Calculated properties

[r2SCAN] ordered Si0.5Ge0.5 [Pmma]: largest Ge–ligand distance in the first coordination shell = 2.438 angstrom